First-principles data

Crystal  Symmetry  System  Functional  Maximum first-shell Au–neighbour separation r_max [Å]  out-of-plane strain ε⊥ for the (001) orientation [%]
monoclinic Pt2AuAg  P2/m  -1.5% biaxial strain in the (001) plane  PBEsol  2.857  1.502